InAlS3 (R3c), -4.5% uniaxial strain along [0001]; r²SCAN; average volume per atom: 19 A^3/atom
SrMgGa2 (R3m); GGA-PBEsol; average volume per atom: 25 A^3/atom
InGa2AlO6 (R-3), at 10 GPa; DFT-LDA; average volume per atom: 10 A^3/atom
Pt1 Se6 Sn1 Ti1 (P312); SCAN+rVV10; average volume per atom: 24 A^3/atom